Simulation summary

amorphous In-Ga-Zn-O (In:Ga:Zn = 3:2:1), 11 non-hydroxyl O atoms (those within 4 Å of the defect) at interstitial H (charge +1; as a hydroxyl; nearest metals Ga at 2.4 Å, Ga at 2.6 Å, Ga at 2.6 Å, In at 2.6 Å and In at 2.9 Å) / r2SCAN (remark: not checked against measurements; a learned potential made the glass; without the cell's charged background, about 0.2 eV higher per unit of positive charge) / mean initial-state O 1s binding-energy shift (relative to the same atoms without the defect) 0.16 eV
amorphous In-Ga oxide (In:Ga = 2:1), 15 O atoms (those within 4 Å of the defect) at an O vacancy (charge 0; the missing O was bonded to 4 In; nearest metals In at 1.7 Å, In at 1.9 Å, In at 2.3 Å, In at 2.4 Å and Ga at 3.5 Å) / r2SCAN (remark: not checked against measurements; a learned potential made the glass; it may ionize in a larger cell) / mean initial-state O 1s binding-energy shift (relative to the same atoms without the defect) 0.13 eV
amorphous oxide of In and Zn in the atomic ratio 1:2, 11 O atoms (those within 4 Å of the defect) at an O vacancy (charge 0; the missing O was bonded to 4 Zn; nearest metals Zn at 1.4 Å, Zn at 1.6 Å, Zn at 1.7 Å, Zn at 2.3 Å and Zn at 3.1 Å) / r2SCAN (remark: not checked against measurements; a learned potential made the glass) / mean initial-state O 1s binding-energy shift (relative to the same atoms without the defect) 0.07 eV
amorphous oxide of In and Ga in the atomic ratio 1:5, 20 O atoms (those within 4 Å of the defect) at an O vacancy holding two H (charge 0; as two H on metals; the missing O was bonded to 1 In and 2 Ga; nearest metals Ga at 2.0 Å, In at 2.0 Å, Ga at 2.4 Å, Ga at 3.0 Å and Ga at 3.2 Å) / r2SCAN (remark: not checked against measurements; a learned potential made the glass) / mean initial-state O 1s binding-energy shift (relative to the same atoms without the defect) 0.05 eV